Calculated properties

[PET-OMat-S (machine-learned potential)] Pd2Ag2Zn (I4/mmm, #139): lowest zone-center optical phonon frequency (negative if imaginary) = 83.76 1/cm
[PBE0] ellisite (Tl3AsS3) (R3m, #160): calculated E_g^dir = 2.323 eV
[SevenNet-l3i5 (machine-learned potential)] Nb4V2C3 (P31m): bulk modulus = 187 GPa
[DFT (PBEsol)] RbCa2Cl5 (Immm, #71), at 1.5 GPa: average volume per atom = 25.0 Å³ per atom
[DFT-LDA] ZrTiPd (I4mm, #107): density of states within about 0.2 eV of the Fermi energy = 0.817 states/eV per atom, mean carrier speed at the Fermi energy = 3.183 10⁵ m/s
[DFT (PBEsol)] FePdPt2 (P4/mmm, #123), +1.5% uniaxial strain along [110]: average volume per atom = 14.3 Å³ per atom
[DFT (PBEsol)] Na3LuF6 (R3) (remark: doubtful): harmonic average of the effective mass of holes over crystal directions = 9.109 m_e
[rev-vdW-DF2] LaYRu2Si2 (P4mm, #99): formation energy = -0.74 eV per atom